Computed values

Ga3In3S2Te4 [Cm, #8], sheet, 3L / DFT (LDA) / effective mass of electrons: 0.28 m_0
HgCd5S3Se3 [Cm, #8] / DFT (r2SCAN) / effective mass of electrons: 0.10 m_0